{"compound": "LaCoSb2", "space_group": "P4/nmm", "method": "r2SCAN", "formation energy [eV/atom]": -0.73}
{"compound": "tetragonal Pt2CoRu5Al8", "space_group": "I4/mmm, No. 139", "method": "r2SCAN", "formation energy [eV/atom]": -0.84}